Task: estimate the rSCAN result for ZnSe [P63/mmc] (remark: doubtful: it includes the strain energy of another functional's geometry).
Answer: energy relative to the rocksalt structure 11.61 meV/atom